Calculated properties

r²SCAN gives Ba$_2$YGaO$_5$ in Imma a formation energy of -3.01 eV/atom.

r²SCAN+U predicts that BaCo$_2$O$_4$ in P2$_1$/m has a magnetic moment of 0.00 μB/atom.

r²SCAN predicts that Ba3Hf2SnO9 in P-3m1 has a volume of 14.4 Å³/atom.

GGA-PBE predicts that ZrOF$_2$ in C2/m has a formation energy of -3.61 eV/atom.